Computed values

hydroxylated α-Al2O3(0001) surface with 15.3 bridging OH groups per nm², surface O atom (bonded to 2 Al, and to Si of the adsorbate; accepting an H bond from O; 0.2 Å above the adsorbate-free surface's top heavy atom) beside the adsorbed product of the step O-H* + SiMe3Cl → O-SiMe3* + HCl, adsorbed at an areal density of 0.73/nm² by HSE06 ΔSCF on r²SCAN+rVV10 geometries (remark: its lab check passed, but had no case like this; the product may have lower forms) => O 1s XPS binding energy referred to the vacuum level of the surface before adsorption and calibrated to a single measured peak 534.83 eV, O 1s core-level shift with respect to the substrate line 0.67 eV
amorphous SiO2 with 4.1 OH per nm², NH3 adsorbed on a full inhibitor layer of (dimethylamino)trimethylsilane (bound by SiMe3(NMe2) + H* → SiC3H9* + C2H7N; 2.8 per nm²), 1.45 nm² cell by r²SCAN+rVV10 (remark: this method missed its lab check on layers' densities and losses; one patch of a glass that a learned potential made; the slab has a lower form) => adsorption energy for molecular (undissociated) adsorption, negative if favourable -0.37 eV
transition state of the gas-phase reaction Ti(N(CH3)2)4 + Si(OH)(NH2)3 → Ti(OSi(NH2)3)(N(CH3)2)3 + HN(CH3)2, singlet path; second reactant: a molecular model of a silanol on nitride; surface modeled: silicon nitride by ωB97X-D3(BJ) => imaginary-mode wavenumber (magnitude) 234 cm-1, Hirshfeld fragment charge (first reactant) -0.01 e
reaction Mo(CH2CHCH2)Cp(CO)2(g) + 6 O3(g) → Mo(s) + 10 CO2(g) + 5 H2(g) by CCSD(T) with measured sublimation enthalpies => change in enthalpy on reaction, ΔH, at 298 K -48.37 eV
fcc silver, substitutional chromium (CrAg) by DFT (PBEsol) => site-projected magnetic moment at the solute, μ_solute 3.7 μ_B, ΔM_tot (defective minus pristine cell) 4.2 μ_B
a-InGaZnO4, O atom (bonded to 2 In and 1 Ga; 3.25 Å from the defect) at an O vacancy holding two H (charge +2; as one H on metal and a hydroxyl; the missing O was bonded to 2 In and 1 Zn; nearest metals In at 2.0 Å, In at 2.3 Å, Zn at 2.7 Å, Ga at 3.4 Å and Ga at 3.6 Å) by r2SCAN meta-GGA (remark: not checked against measurements; a learned potential made the glass; the structure isn't a minimum in HSE06; without the cell's charged background, about 0.2 eV higher per unit of positive charge; with the core hole its sign may differ) => O 1s BE shift (initial state only) vs. mean O BE of the defect-free film 0.00 eV, initial-state O 1s core-level binding energy shift relative to the same atom in the defect-free structure -0.07 eV
wurtzite ZnO (P63mc), Se on O's site, neutral, averaged over directions by PBEsol (partly with r²SCAN force constants) + T-matrix and Boltzmann transport (remark: the same calculation in r2SCAN missed its lab check) => lattice heat conductivity for 1 × 10¹⁷ defects per cubic centimetre at 300 K 46.3 W/m·K, κL at 300 K with 1 × 10¹⁸ defects/cm³ 45.8 W/m·K, lattice heat conductivity for 1 × 10¹⁹ defects per cubic centimeter at 300 K 42.2 W/m·K, lattice thermal conductivity (LTC) with 1 × 10^20 defects/cm^3 at T = 300 K 30.0 W/m·K, κL at 300 K with 1 × 10²¹ defects/cm³ 14.1 W/m·K
carbon-doped oxide (SiCOH) with one CH3 for every three Si (amorphous Si30C10O55H30 model), reaction Si-O + H2O → Si-OH + H-O of one molecule with one Si-O bond, avg. over 3 typical bond sites by r²SCAN on r²SCAN+rVV10 geometries (remark: the same calculation in r2SCAN+rVV10 missed its lab check on reaction energies; the glass is a bond-switching model) => ΔE_rxn (vs. free molecule + empty glass, negative = favourable) 0.44 eV
gaseous AlH(vinyl), name: hydrido(vinyl)aluminium by ωB97X-D3(BJ) => vibrational zero-point energy 1.295 eV, minimum harmonic frequency ω_min 190 cm-1, highest harmonic vibrational frequency 3195 cm-1
the gas-phase protolysis MoO2Cl2 + N2H4 → MoO2(NH2NH)Cl + HCl by ωB97X-D3(BJ) => entropy of activation at 298 K with respect to the free reactants (singlet channel, 1 bar standard state) -176.2 J/(mol K), zero-point energy of the singlet transition state relative to the separated reactants 0.7 kJ mol⁻¹
gas-phase dissociative electron attachment e⁻ + CrO2HEt → Cr(O)HEt⁻ + O by r²SCAN-D4//ωB97X-D3(BJ) (remark: not checked against measurements; the double hybrid and the other functionals disagree) => Eth (thermochemical, 0 K) 4.27 eV
otherwise H-covered Si(001)-2×1, reaction SiH2* → Si* + H2(g) (elimination from an adsorbed fragment; the group's H leaves with one of its own H atoms) bridging the two atoms of one dimer (Si and Si), 2.36 nm² cell by transition-state theory on HSE06-D3(BJ)//r²SCAN+rVV10 (remark: not checked against measurements; a higher saddle may lie on the way) => log10(k/s⁻¹) at 400 °C 0.2, log10(k/s⁻¹) at 600 °C 3.4, log10(k/s⁻¹) at 800 °C 5.4, log10(k/s⁻¹) at 1000 °C 6.8
monoclinic ZrO2, space group P21/c, with Y on 3.12% and V on 3.12% of cation sites, zero stress, one Zr30YVO64 special quasirandom structure (SQS) by DFT (PBEsol) (remark: not checked against measurements) => calculated band-gap energy (counting any defect levels) 1.76 eV
wurtzite AlN with Sc on 16.7% of the cation sites, with the dopants confined to every second basal plane, stress-free, Al40Sc8N48 cell, uniform polarization reversal through the layered hexagonal structure by DFT-LDA (remark: the same calculation in r2SCAN+rVV10 missed its lab check; real films switch at far lower fields) => theoretical intrinsic coercivity from the steepest slope of the polarization-reversal path, forward 18.9 MV/cm, intrinsic coercive field for backward switching, from the steepest slope of the energy path 18.9 MV/cm
tetragonal TiAlN2 (I4_1/amd), silicon interstitial defect (Si_i), alloy with an ordered atomic arrangement by r2SCAN meta-GGA => partial charge on silicon from Bader analysis 1.57 e, local magnetic moment on Si 0.0 μ_B, defect relaxation volume 21.5 Å3, nearest Si–N separation 1.74 Å, nearest Si–Al separation 2.06 Å
step in which adsorbed CCH2CHC and adsorbed O react to give adsorbed CCHCHC and adsorbed OH on Ru(0001) by rev-vdW-DF2 => C-H bond length in the transition state (breaking bond) 1.41 Å, H-O bond length in the transition state (forming bond) 1.42 Å, magnitude of the imaginary frequency at the transition state in the rigid-slab approximation 1440 cm-1, net atomic Bader charges summed over the adsorbate in the transition state -1.65 e, zero-point vibrational energy correction to the forward reaction barrier -0.18 eV